compound  system  theory  remark  result
clean Cu(110)  etch step CH3Cl(g) → CH3 (on 2 Cu) + Cl (on 2 Cu) (CH3Cl breaking its C-Cl bond), 1.08 nm^2 surface supercell  RPBE//r2SCAN+rVV10  not checked against measurements; a structure isn't fully relaxed  intrinsic barrier from the adsorbed state 0.87 eV; saddle-point energy relative to the separated reactants 1.06 eV; reverse activation barrier, Ea,rev 2.04 eV; overall activation energy, taken as the largest climb from any state to a later one 1.06 eV
amorphous SiO2 with 4.1 OH per nm², carrying the product of O-H* + Ru(EtCp)(dmpd) → O-Ru(EtCp)* + Hdmpd  reaction Ru(EtCp)* + H2 → RuH(EtCp)* + H* (with that H on an atom that held the fragment), 1.45 nm² cell  r2SCAN+rVV10  not checked against measurements; one patch of a glass that a learned potential made; the precursor's own reaction is doubtful; the reference surface isn't in its lowest form; the reference surface relaxed to a lower form; the slab has a lower form  transition-state energy relative to the adsorbed state 0.86 eV; ΔE‡ relative to the separated reactants 0.44 eV
Si(100)(2×1) with two Cl atoms per dimer (one on each Si)  etch step (*Si)2(*SiCl)SiCl + HCl(g) → (*Si)2SiCl2 + *SiHCl (HCl breaking the Si-Si dimer bond; doped with P; P in place of a subsurface Si, two bonds from the site), supercell cross-section 1.18 nm²  r2SCAN+rVV10  this method missed its lab check on barriers; a state is metallic, and so sensitive to the k-mesh; for very heavy doping, and the dopant's effect is uncertain by about 0.1 eV  ΔE‡ relative to the adsorbed reactants 1.67 eV; saddle-point energy relative to the separated-reactant asymptote 1.51 eV; reverse activation barrier 1.54 eV; effective barrier (largest energy rise from an earlier to a later state along the pathway) 1.67 eV
W(110) with 8.0×10¹⁴ O/cm² on its terrace  etch step *WO + *O → WO2(g) (the W is an adatom, and takes O from the terrace), 1.13 nm^2 surface supercell  r2SCAN+rVV10  not checked against measurements  energy barrier 0.36 eV; reverse reaction barrier with the products still adsorbed 0.27 eV; max_(i<j) (Ej − Ei) along the reaction path, including desorption 5.69 eV
amorphous Al₂O₃ with 7.2 OH/nm²  reaction C6H6N* + H* → aniline at a full inhibitor layer of aniline (bound by aniline + OH* → C6H6N* + H2O; 4.5 per nm²), simulation cell cross-section 1.11 nm²  r2SCAN+rVV10  this method missed its lab check on layers' densities and losses; one patch of a glass that a learned potential made; the slab has a lower form  reaction barrier 0.21 eV; E_rxn, adsorbed final state -0.53 eV; energy change of reaction, with the gaseous product released from the surface 1.11 eV; reaction energy for desorption of the gaseous product 1.64 eV
(0001) face of AlN with NH₂ on three quarters of the surface aluminum atoms and NH₃ on the remainder, after MoF₆ converts one N-H* site to N-MoF₅* with loss of HF  reaction MoF5* + H2 → MoHF4* + HF, simulation cell cross-section 1.00 nm²  ωB97M-V//r2SCAN+rVV10  not checked against measurements; a lower path may exist; the polar slab has an unscreened field; the precursor's own reaction is doubtful; the reference surface relaxed to a lower form  transition-state energy relative to the adsorbed state 1.54 eV; ΔE‡ relative to the separated reactants 1.44 eV
β-Si3N4(0001) with 6.0 NH2 and 6.0 NH per nm²  reaction N-H* + N-SiH2(NEt2)* → (N)2SiH2* + HNEt2 (later ligand exchange; following N-H* + SiH2(NEt2)2 → N-SiH2(NEt2)* + HNEt2; the grafted Si is bonded to one NH of the surface), 1.50 nm² cell  rev-vdW-DF2//r2SCAN+rVV10  r2SCAN+rVV10 missed its lab check on barriers  activation energy Ea 1.86 eV; reverse activation barrier measured from the adsorbed final state 1.55 eV
Ti(0001) with 0.8 I per nm² on its terrace  etch step *TiI + *I → TiI2(g) (the Ti is an adatom, and takes I from the terrace), 1.19 nm² cell  r2SCAN+rVV10  not checked against measurements; r2SCAN+rVV10's magnetism here may be an artefact; the saddle may be that of another motion  energy barrier 0.10 eV; reverse reaction barrier with the products still adsorbed 0.06 eV
Si₀.₅Ge₀.₅(100)-(2×1):H (1 H per dimer atom)  reaction Ge-H* + SiH4 → Ge-SiH3* + H2, simulation cell cross-section 1.22 nm²  rev-vdW-DF2//r2SCAN+rVV10  r2SCAN+rVV10 missed its lab check on barriers; one random arrangement of the alloy  transition-state energy relative to the adsorbed state 1.79 eV; ΔE‡ relative to the separated reactants 1.59 eV
Ge(100)(2×1) with two H atoms per dimer (one on each Ge)  etch step (*Ge)2(*GeH)GeF + HF(g) + H2O(g) → (*Ge)(*GeH)GeF2 + *GeH + H2O(g) (HF breaking the Ge-Ge back bond, with H2O as the proton's relay), supercell cross-section 1.28 nm²  r2SCAN+rVV10  this method missed its lab check on barriers  ΔE‡ relative to the adsorbed reactants 1.64 eV; saddle-point energy relative to the separated-reactant asymptote 0.52 eV; E(TS) − E(adsorbed products) 1.01 eV
clean Ru(0001)  reaction C5HF6O2* + H2 → Hhfac + H* at a full inhibitor layer of hexafluoroacetylacetone (enol) (bound by Hhfac → C5HO2F6* + ½ H2; 2.5 per nm²), simulation cell cross-section 1.57 nm²  optB88-vdW//r2SCAN+rVV10  r2SCAN+rVV10 missed its lab check on layers' densities and losses; the adsorbed molecule has a nearly broken bond  transition-state energy relative to the adsorbed state 0.48 eV
OH-functionalized 4H-SiC(0001) with one group on each top-layer Si atom  reaction O-H* + MoOCl4 → O-MoOCl3* + HCl, simulation cell cross-section 0.98 nm²  optB88-vdW//r2SCAN+rVV10  r2SCAN+rVV10 missed its lab check on barriers; a higher saddle may lie on the way; an electron probably moves on adsorption; on the hexagonally stacked one of this polytype's two terraces  transition-state energy relative to the adsorbed state 1.18 eV